First-principles data

1. ordered In0.5Ga0.5Sb [No. 156], (11-20) surface, 6.7-Å-thick slab: DFT (PBE) ionization energy 4.87 eV
2. CaC2-type BaO2, (001) surface, 3.5-Å-thick slab: HSE06@PBE ionization energy 5.54 eV
3. ordered PbS0.5Se0.5 [No. 123], (110) surface, 12.0-Å-thick slab: DFT (PBEsol) ionization energy 4.42 eV
4. InN, (11-20) surface, 9.0-Å-thick slab: DFT (PBE) ionization energy 5.34 eV